First-principles data

rhombohedral K2TeI6 (space group R-3, No. 148) | rVV10 | elastic constant C33 20.70 GPa | elastic constant C44 6.19 GPa | Hill-averaged Poisson ratio 0.387
tetragonal Sc3Li4 (space group I4/mmm, No. 139) | r²SCAN | elastic constant C33 37.64 GPa | elastic constant C44 22.40 GPa | Hill-averaged Poisson ratio 0.251 | longitudinal wave velocity of the polycrystalline aggregate 5.350 km s⁻¹ | polycrystalline transverse sound velocity 3.085 km s⁻¹ | Debye temperature (elastic) 366.9 K
hexagonal MnAl6Si2 (space group P-62m, No. 189) | GGA-PBEsol | elastic constant C33 129.2 GPa | elastic constant C44 64.81 GPa | Hill-averaged Poisson ratio 0.260 | longitudinal wave velocity of the polycrystalline aggregate 7.401 km s⁻¹ | polycrystalline transverse sound velocity 4.214 km s⁻¹ | Debye temperature (elastic) 563.8 K
hexagonal Xe (space group P63/mmc, No. 194), at 1.5 GPa | rVV10 | elastic constant C33 27.66 GPa | elastic constant C44 5.43 GPa | Hill-averaged Poisson ratio 0.311
tetragonal ordered BaMg0.75Cd0.25 (space group P4/mmm, No. 123) | r²SCAN | elastic constant C33 23.32 GPa | elastic constant C44 17.66 GPa | Hill-averaged Poisson ratio 0.255 | longitudinal wave velocity of the polycrystalline aggregate 2.913 km s⁻¹ | polycrystalline transverse sound velocity 1.671 km s⁻¹ | Debye temperature (elastic) 160.5 K
RaSnCl6 (space group R-3) | HSE | elastic constant C33 60.20 GPa | elastic constant C44 12.59 GPa | Hill-averaged Poisson ratio 0.303 | longitudinal wave velocity of the polycrystalline aggregate 2.543 km s⁻¹ | polycrystalline transverse sound velocity 1.353 km s⁻¹ | Debye temperature (elastic) 147.8 K
tetragonal Nb2TaAu2 (space group I4/mmm, No. 139) | r²SCAN | elastic constant C33 286.4 GPa | elastic constant C44 70.92 GPa | Hill-averaged Poisson ratio 0.344 | longitudinal wave velocity of the polycrystalline aggregate 4.451 km s⁻¹ | polycrystalline transverse sound velocity 2.172 km s⁻¹ | Debye temperature (elastic) 278.9 K
hexagonal PbTe (space group P63/mmc, No. 194) | r²SCAN | elastic constant C33 76.07 GPa | elastic constant C44 35.58 GPa | Hill-averaged Poisson ratio 0.278 | longitudinal wave velocity of the polycrystalline aggregate 2.996 km s⁻¹ | polycrystalline transverse sound velocity 1.662 km s⁻¹ | Debye temperature (elastic) 167.8 K; vs experiment: PbTe (Fm-3m): Poisson's ratio = 0.28 (300 K, ultrasonic pulse-echo), transverse speed of sound = 1.61 km/s (300 K, ultrasonic pulse-echo), Debye temperature = 130 K (calorimetric); PbTe (NaCl type, Fm-3m): longitudinal speed of sound = 2900 m/s
trigonal Cs2CeBr6 (space group P-3m1, No. 164) | r²SCAN | elastic constant C33 20.12 GPa | elastic constant C44 3.90 GPa | Hill-averaged Poisson ratio 0.299
rhombohedral Al7PAs4Sb2 (space group R3m, No. 160) | GGA-PBEsol | elastic constant C33 132.8 GPa | elastic constant C44 31.21 GPa | Hill-averaged Poisson ratio 0.271 | empirically estimated Vickers hardness 5.457 GPa | longitudinal wave velocity of the polycrystalline aggregate 5.546 km s⁻¹ | polycrystalline transverse sound velocity 3.108 km s⁻¹
tetragonal V5CoSi2 (space group P-4m2, No. 115) | HSE | elastic constant C33 493.4 GPa | elastic constant C44 114.8 GPa | Hill-averaged Poisson ratio 0.263 | longitudinal wave velocity of the polycrystalline aggregate 7.945 km s⁻¹ | polycrystalline transverse sound velocity 4.508 km s⁻¹ | Debye temperature (elastic) 650.1 K
rhombohedral Ti6AgSe8 (space group R-3, No. 148) | r²SCAN | elastic constant C33 117.1 GPa | elastic constant C44 6.24 GPa | Hill-averaged Poisson ratio 0.422 | longitudinal wave velocity of the polycrystalline aggregate 3.606 km s⁻¹ | polycrystalline transverse sound velocity 1.328 km s⁻¹ | Debye temperature (elastic) 160.2 K
tetragonal Pt5InGe (space group P4/mmm, No. 123) | HSE | elastic constant C33 290.8 GPa | elastic constant C44 80.17 GPa | Hill-averaged Poisson ratio 0.344 | longitudinal wave velocity of the polycrystalline aggregate 4.270 km s⁻¹ | polycrystalline transverse sound velocity 2.080 km s⁻¹ | Debye temperature (elastic) 274.6 K
LaSc2ZnN (space group P4/mmm) | HISS | elastic constant C33 195.6 GPa | elastic constant C44 53.68 GPa | Hill-averaged Poisson ratio 0.239 | longitudinal wave velocity of the polycrystalline aggregate 5.786 km s⁻¹ | polycrystalline transverse sound velocity 3.388 km s⁻¹ | Debye temperature (elastic) 410.5 K
tetragonal Nb3S2 (space group I4/mmm, No. 139) | vdW-DF2 | elastic constant C33 46.78 GPa | elastic constant C44 10.71 GPa | Hill-averaged Poisson ratio 0.256
rhombohedral Ti2Au2C (space group R-3m, No. 166) | r²SCAN | elastic constant C33 266.8 GPa | elastic constant C44 58.76 GPa | Hill-averaged Poisson ratio 0.320 | longitudinal wave velocity of the polycrystalline aggregate 4.607 km s⁻¹ | polycrystalline transverse sound velocity 2.368 km s⁻¹ | Debye temperature (elastic) 322.4 K
La2ScInN (space group P4/mmm) | GGA-PBEsol | elastic constant C33 141.2 GPa | elastic constant C44 55.92 GPa | Hill-averaged Poisson ratio 0.261 | longitudinal wave velocity of the polycrystalline aggregate 4.706 km s⁻¹ | polycrystalline transverse sound velocity 2.675 km s⁻¹ | Debye temperature (elastic) 310.0 K
hexagonal TlHF2 (space group P63/mmc, No. 194) | Hartree-Fock | elastic constant C33 25.05 GPa | elastic constant C44 1.92 GPa | Hill-averaged Poisson ratio 0.395 | longitudinal wave velocity of the polycrystalline aggregate 2.089 km s⁻¹ | polycrystalline transverse sound velocity 0.871 km s⁻¹ | Debye temperature (elastic) 104.0 K
rhombohedral Ti2V3Mo (space group R-3m, No. 166) | HSE | elastic constant C33 330.9 GPa | elastic constant C44 43.22 GPa | Hill-averaged Poisson ratio 0.381 | longitudinal wave velocity of the polycrystalline aggregate 6.230 km s⁻¹ | polycrystalline transverse sound velocity 2.735 km s⁻¹ | Debye temperature (elastic) 372.8 K
trigonal IrRu4Ag (space group P3m1, No. 156), at the lattice parameters of IrCo4Ag | GGA-PBEsol | elastic constant C33 917.0 GPa | elastic constant C44 155.0 GPa | Hill-averaged Poisson ratio 0.320 | longitudinal wave velocity of the polycrystalline aggregate 7.210 km s⁻¹ | polycrystalline transverse sound velocity 3.709 km s⁻¹ | Debye temperature (elastic) 535.8 K
trigonal Ca2MnS3 (space group P-3m1, No. 164), at the lattice parameters of Ca2MgS3 | GGA-PBEsol | elastic constant C33 112.6 GPa | elastic constant C44 40.17 GPa | largest local spin magnetic moment μ_spin 4.307 μ_B | Hill-averaged Poisson ratio 0.259 | longitudinal wave velocity of the polycrystalline aggregate 6.084 km s⁻¹ | polycrystalline transverse sound velocity 3.468 km s⁻¹
tetragonal SrCuSeF (space group P4/nmm, No. 129) | GGA-PBEsol | elastic constant C33 85.17 GPa | elastic constant C44 30.37 GPa | Hill-averaged Poisson ratio 0.306 | longitudinal wave velocity of the polycrystalline aggregate 4.291 km s⁻¹ | polycrystalline transverse sound velocity 2.267 km s⁻¹ | Debye temperature (elastic) 289.8 K
tetragonal SrZnO2 (space group P4/mmm, No. 123) | GGA-PBEsol | elastic constant C33 161.1 GPa | elastic constant C44 40.51 GPa | Hill-averaged Poisson ratio 0.273 | longitudinal wave velocity of the polycrystalline aggregate 5.765 km s⁻¹ | polycrystalline transverse sound velocity 3.223 km s⁻¹ | Debye temperature (elastic) 447.3 K
tetragonal Sc3ZrPd2 (space group P4/mmm, No. 123) | GGA-PBEsol | elastic constant C33 116.1 GPa | elastic constant C44 51.94 GPa | Hill-averaged Poisson ratio 0.324 | longitudinal wave velocity of the polycrystalline aggregate 4.873 km s⁻¹ | polycrystalline transverse sound velocity 2.487 km s⁻¹ | Debye temperature (elastic) 310.4 K
tetragonal PbLiSeF (space group P4/nmm, No. 129) | WC | elastic constant C33 65.70 GPa | elastic constant C44 25.46 GPa | Hill-averaged Poisson ratio 0.303 | longitudinal wave velocity of the polycrystalline aggregate 3.527 km s⁻¹ | polycrystalline transverse sound velocity 1.876 km s⁻¹ | Debye temperature (elastic) 235.0 K
hexagonal Ba2AuNiSb2 (space group P-6m2, No. 187) | GGA-PBEsol | elastic constant C33 69.37 GPa | elastic constant C44 26.27 GPa | Hill-averaged Poisson ratio 0.297 | longitudinal wave velocity of the polycrystalline aggregate 3.463 km s⁻¹ | polycrystalline transverse sound velocity 1.859 km s⁻¹ | Debye temperature (elastic) 201.7 K
hexagonal LaAu5 (space group P6/mmm, No. 191) | r²SCAN | elastic constant C33 173.2 GPa | elastic constant C44 18.87 GPa | Hill-averaged Poisson ratio 0.393 | longitudinal wave velocity of the polycrystalline aggregate 3.269 km s⁻¹ | polycrystalline transverse sound velocity 1.374 km s⁻¹ | Debye temperature (elastic) 167.5 K
tetragonal Y6Ga3O2 (space group I4/mmm, No. 139) | GGA-PBEsol | elastic constant C33 130.2 GPa | elastic constant C44 26.48 GPa | Hill-averaged Poisson ratio 0.291 | longitudinal wave velocity of the polycrystalline aggregate 4.909 km s⁻¹ | polycrystalline transverse sound velocity 2.663 km s⁻¹ | Debye temperature (elastic) 317.1 K
Cd2Zn2STe3 (space group R3m), on the lattice of Mg2Zn2STe3 | HSE | elastic constant C33 96.51 GPa | elastic constant C44 16.63 GPa | Hill-averaged Poisson ratio 0.347 | longitudinal wave velocity of the polycrystalline aggregate 3.689 km s⁻¹ | polycrystalline transverse sound velocity 1.787 km s⁻¹ | Debye temperature (elastic) 195.2 K
trigonal W2N (space group P-31m, No. 162), at the lattice parameters of Cr2N | r²SCAN | elastic constant C33 1181 GPa | elastic constant C44 423.9 GPa | Hill-averaged Poisson ratio 0.369 | longitudinal wave velocity of the polycrystalline aggregate 7.786 km s⁻¹ | polycrystalline transverse sound velocity 3.551 km s⁻¹ | Debye temperature (elastic) 563.3 K
trigonal ordered Ge0.2Si0.8C (space group P3m1, No. 156), at the lattice parameters of SnSi4C5 | r²SCAN | elastic constant C33 446.1 GPa | elastic constant C44 152.6 GPa | Hill-averaged Poisson ratio 0.104 | longitudinal wave velocity of the polycrystalline aggregate 10.57 km s⁻¹ | polycrystalline transverse sound velocity 7.027 km s⁻¹ | Debye temperature (elastic) 1016 K
tetragonal Sr2RuPt3Si4 (space group P-4m2, No. 115) | GGA-PBEsol | elastic constant C33 182.2 GPa | elastic constant C44 69.16 GPa | Hill-averaged Poisson ratio 0.298 | longitudinal wave velocity of the polycrystalline aggregate 4.854 km s⁻¹ | polycrystalline transverse sound velocity 2.602 km s⁻¹ | Debye temperature (elastic) 332.0 K